[r2SCAN meta-GGA] wollastonite-1A (CaO3Si), (10-1) face, outermost layer O (out of Ca2O), subsurface 2 Ca (out of Ca2O) and O: outward relaxation of surface O atoms relative to the slab center = -0.12 angstrom
[r2SCAN meta-GGA] (100)-oriented Ba2CaO6Ru surface (No. 225), outermost layer CaRuO4, subsurface O and, on the other side, outermost layer O, subsurface 2 Ba: mean specific surface energy = 0.99 J/m2, average of the principal surface stresses (mean of both faces, tension positive) = 1.2 N/m